{"formula": "BiHfTaO6", "sg": "P-31c", "xc": "hybrid DFT (HSE06)", "high-frequency dielectric constant ε∞": 4.84, "real part of the refractive index": 2.20, "Δn": 0.078, "sub-bandgap reflectance": 0.141, "electronic polarizability [Å³ per formula unit]": 16.6}
{"formula": "ordered Mg0.75Hg0.25Te", "sg": "P-43m", "xc": "r2SCAN and r2SCAN+rVV10", "remark": "signs depend on the cell's orientation", "ionic contribution to the clamped EO tensor element r41 [pm/V]": -2.73}
{"formula": "yttrium platinum antimonide", "sg": "F-43m", "case": "free carriers (electrons)", "xc": "r2SCAN + spin-orbit coupling", "remark": "The undoped crystal's own electrons and holes change the coefficient by 10 μV/K or more up to 10¹⁸ per cm³ at 600 K and up to 10¹⁹ at 900 K, and the second set's often at heavier doping and lower temperature too. Those values, of which some even have their sign reversed, hang on the gap, and on giving electrons and holes the same relaxation time. HSE06 gives these bands a gap of 0.58 eV", "thermoelectric power at 900 K and a carrier density of 1e+18 cm⁻³ [μV K⁻¹]": 23, "thermoelectric power at 900 K and a carrier density of 1e+19 cm⁻³ [μV K⁻¹]": -204, "thermoelectric power at 900 K and a carrier density of 1e+20 cm⁻³ [μV K⁻¹]": -316, "thermoelectric power at 900 K and a carrier density of 1e+21 cm⁻³ [μV K⁻¹]": -172}
{"formula": "Ag4HfTe4", "sg": "I-42m", "xc": "r2SCAN+rVV10", "cell volume per atom [Å3/atom]": 29.6}